First-principles data

HoAsO4 (I4_1/amd) was studied in r²SCAN, where its modulus of rigidity equals 63.9 GPa, its E equals 168 GPa, its Poisson ratio (ν) equals 0.31, its calculated density equals 6.53 g/cm³, its bulk modulus under hydrostatic loading equals 145 GPa and its elastic anisotropy (universal index) equals 2.0.
Within r2SCAN+U+rVV10, KPb2TiBr8 (P-1) is found to have an electron effective mass at 15° from the a axis of 2.8 m_e, an electron effective mass at 10° from [011] of 4.4 m_e and an electron effective mass at 15° from [11−1] of 14 m_e.
Within r²SCAN, La2MnPd3As4 (P-4m2) is found to have a number of electrons in occupied 4d states per Pd atom of 9.2, an occupied Pd 4d band centre relative to E_F of -3.71 eV, a number of electrons in occupied 4s states per As atom of 1.6, an occupied As 4s band centre relative to E_F of -11.58 eV, a number of electrons in occupied 4p states per As atom of 3.7 and an occupied As 4p band centre relative to E_F of -3.84 eV.
YCoIn4Ga (P4/mmm) was studied in r²SCAN, where its interband imaginary permittivity ε″ at 3 eV equals 15 and its interband imaginary permittivity ε″ at 5 eV equals 7.7.
SrLa2Se4 (Fd-3m) was studied in r2SCAN+rVV10, where its enthalpy of formation equals -2.2 eV atom⁻¹.
Within r2SCAN shifted to the HSE06 gap, InAsO4 (Pnma) is found to have a long-wavelength refractive index of 1.80, an electronic contribution to the dielectric constant of 3.22, an index of refraction at 589 nm of 1.82, a birefringence in the long-wavelength limit of 0.041, a birefringence (λ = 589 nm) of 0.040 and a ν_d of 40.
Sc2I2Cl (C2/m) was studied in r2SCAN+rVV10, where its enthalpy of formation equals -1.5 eV atom⁻¹.
Sr2FeRhO6 (R-3) was studied in r2SCAN+U, where its real part of the dielectric constant at a wavelength of 633 nm equals 3.7 and its imaginary part of the dielectric function at 633 nm equals 4.1.
Within r²SCAN, recoil-free γ-ray resonance absorption by iron-57 in FeAl3Si2 (I4cm) is found to have a Fe isomer shift relative to α-Fe of 0.15 mm/s, a QS(Fe) of -0.04 mm/s, an iron electric field gradient (V_zz) of -0.26 ×10²¹ V/m² and a Fe quadrupolar asymmetry parameter η_Q of 0.00.
Within r²SCAN, Ca5Au2Ga2 (Cmce) is found to have a g(E_F) of 0.66 per eV per atom.
HoMn2O5 (Pbam) was studied in r2SCAN+U, where its bulk modulus B_0 equals 180 GPa.
Within r²SCAN, Au2ZnSn (Pmmn) is found to have a mean atomic volume of 20 Å^3/atom.
Within r2SCAN+rVV10, Ba2Ac2S5 (Cmce) is found to have an electron effective mass along c of 0.56 m_e, an electron m* (∥ b) of 0.73 m_e and an electron effective mass along a of 3.7 m_e.
BaCuF4 (Cmc2_1) was studied in r2SCAN shifted to the HSE06 gap, where its absorption threshold for vertical transitions at α = 1 μm⁻¹ equals 4.52 eV, its theoretical absorption edge offset above E_g equals 0.07 eV, its absorption threshold for vertical transitions at α = 10 μm⁻¹ equals 4.67 eV, its direct absorption coefficient at 589 nm equals 0.00 per μm and its photovoltaic efficiency limit of a 0.5 μm film from direct optical transitions equals 0.0 %.
Na4AlSbO6 (C2) was studied in r²SCAN, where its mean atomic volume equals 11 Å^3/atom.
Cs2UOBr5 (I4mm) was studied in r2SCAN+U shifted to the HSE06 gap, where its absorption threshold for vertical transitions at α = 1 μm⁻¹ equals 4.18 eV, its theoretical absorption edge offset above E_g equals 0.52 eV, its absorption threshold for vertical transitions at α = 10 μm⁻¹ equals 4.75 eV, its direct absorption coefficient at 589 nm equals 0.00 per μm and its photovoltaic efficiency limit of a 0.5 μm film from direct optical transitions equals 0.1 %.